First-principles data

| Compound | Symmetry | Case | Method | Remark | Result | observed |
|---|---|---|---|---|---|---|
| beta-Si$_{3}$N$_{4}$ (0001) | P6$_{3}$/m, No. 176 | t$_{film}$ = 7.3 Å | HSE06@PBE | - | calculated band gap 3.36 eV | bulk Si3N4 (amorphous): band gap = 5.0 eV (approximate value) |
| MgZnO2 | - | (001) film, about 11 Å thick | MS2 | - | electron affinity 2.99 eV | - |
| InAlN$_{2}$ (11-20) | P3m1, No. 156 | t$_{film}$ = 5.0 Å | PBE+D3 | - | ionization potential 5.13 eV | - |
| β-Sn-type InSb (100) | - | t$_{film}$ = 8.7 Å | MACE-MPA-0 (machine-learned potential) | - | surface energy 0.29 J/m² | - |
| Ti2Ag | I4/mmm | (110) surface, 8.1 Å film | r²SCAN | - | calculated band gap 0.00 eV | - |
| AlGa2BN4 | Amm2 | - | GGA-PBE | - | calculated band gap 2.29 eV | - |
| TaNbS3Se | P3m1 | neutral Ta vacancy, 24-atom cell, from the pure elements | PET-OMAD-S (machine-learned potential) | doubtful: it includes the strain energy of another functional's geometry | defect formation energy 4.48 eV | - |
| MoReS$_{2}$Se$_{2}$ | Cm, No. 8 | 2D slab, 1-layer-thick film | optB88-vdW | - | density of states within about 0.2 eV of the Fermi level 0.481 states/eV per atom | - |
| Ba2HfZrO6 | P4/mmm | - | r²SCAN | - | calculated widest gap near the Fermi level 3.855 eV; calculated gap between filled and empty levels 3.855 eV | - |
| GeSb$_{2}$Se$_{4}$ | R3m, No. 160 | - | rev-vdW-DF2 | - | volume 26.0 Å³ per atom | - |
| ScVC$_{2}$ (11-20) | R-3m, No. 166 | t$_{film}$ = 6.1 Å | PET-MAD-S 1.6 (machine-learned potential) | - | surface energy 2.54 J/m² | - |
| LaZnSbO | - | (100)-cut slab, ~8 Å thick, indexed on the ordered crystal's axes | GGA-PBEsol | - | electron affinity 2.49 eV | - |
| Ga3Al3N5P | P3m1 | neutral P-on-N antisite (site 1 of 5), 36-atom cell | r²SCAN | - | mean outward shift of the defect site's first shell of neighbours 0.317 Å; largest shift of a host atom 0.501 Å | - |
| Mo$_{3}$InSe$_{3}$ | P6$_{3}$/m, No. 176 | - | LDA | - | volume 20.5 Å³ per atom | - |
| SnGeO$_{4}$ | - | (100)-cut slab, t$_{film}$ ≈ 10 Å, surface ∥ parent {110}_tet | LDA | - | calculated band gap 0.61 eV | - |
| Li4Ag2InBi | R3m | (11-20) surface, 9.3 Å film | RPBE | - | work function 3.48 eV | - |
| GeC$_{3}$ | P-4m2, No. 115 | neutral F in an interstitial position, supercell of 32 atoms | PBE+D3 | doubtful | net spin moment of the cell 0.000 μB; largest spin moment on one atom 0.000 μB | - |
| TiMo$_{2}$ (010) | Fmmm, No. 69 | t$_{film}$ = 11.4 Å | PET-OMat-S (machine-learned potential) | - | surface energy 2.36 J/m² | - |
| MnSeO4 | Cmcm | neutral Mn vacancy, 36-atom cell | r²SCAN+rVV10 | not the ground state | net spin moment of the cell 23 μB; largest spin moment on one atom 3.960 μB | - |
| Hf2CSn MAX phase | P63/mmc | - | r²SCAN | - | lattice constant a 3.333 Å; lattice constant c 14.36 Å | a = 3.32, c = 14.39 Å (211 MAX phase) |
| CdGeBrCl5 | - | sheet | HSEsol | - | calculated band gap 3.66 eV | - |
| Sb2OS2 | C2/m | - | r²SCAN+D3(BJ) | - | mean electron mass 0.39 electron masses | - |
| PtNiGeSi | Pmn2$_{1}$, No. 31 | - | MACE-MPA-0 (machine-learned potential) | without LO-TO splitting | top optical phonon 329 cm⁻¹ | - |
| BaSrTi$_{2}$O$_{6}$ | R3m, No. 160 | N substituting for O (5-fold site), 16.7% N doping | HSE | doubtful | calculated widest gap near the Fermi level 0.382 eV | Ba0.5Sr0.5TiO3 (alloy, Pm-3m): optical gap = 3.96 eV (film) |
| AlSb | - | (110) film, about 8 Å thick, with Bi for the outermost Sb | PBEsol+D3(BJ) | - | work function 4.51 eV | - |
| Nb$_{4}$C$_{3}$N | Fmm2, No. 42 | neutral missing C atom (site 2 of 2), supercell of 24 atoms | GGA-PBE | - | density of states within about 0.4 eV of the Fermi level 0.598 states/eV per atom | - |
| cubic LuH$_{2}$ | - | neutral missing Lu atom, supercell of 24 atoms | r²SCAN | - | mean outward shift of the defect site's first shell of neighbours 0.178 Å; largest shift of a host atom 0.178 Å | - |
| SnGeSe$_{4}$ | C2/m, No. 12 | 2D slab, 2 monolayers | rVV10 | - | ionization potential 5.80 eV | - |
| Ni$_{2}$GeSi | P2$_{1}$, No. 4 | - | LDA | - | energy of formation -0.35 eV per atom | - |
| HfMoN$_{2}$ | P-6m2, No. 187 | O substituting for N, 1/18 substitution | WC | doubtful: it includes the strain energy of another functional's geometry | substitution energy -0.70 eV | - |
| HfZrO4 | - | (010) film, about 10 Å thick (on the ordered crystal's own axes) | GGA-PBE | - | calculated band gap 3.37 eV | - |
| hexagonal diamond (C) | - | (10-11) surface plane, 4.8-Å-thick slab passivated with hydrogen | PBE0@PBE | - | calculated smallest direct gap 4.563 eV | bulk C (diamond, Fd-3m): smallest direct gap = 7.3 eV (Γ25'v to Γ15c) |